The (010) surface of SiO2 in Cc (4.3 Å film) was studied in non-SCC DFTB (tight binding), where its surface energy equals 0.70 J/m². In the lab, SiO2 (phase not stated) shows a mean surface energy of 0.307 J/m² (silica).

the cubic disodium telluride(111) surface in Fm-3m, No. 225 (8.4 Å thick layer) was studied in rSCAN (remark: doubtful: it includes the strain energy of another functional's geometry), where its surface energy equals 0.21 J/m².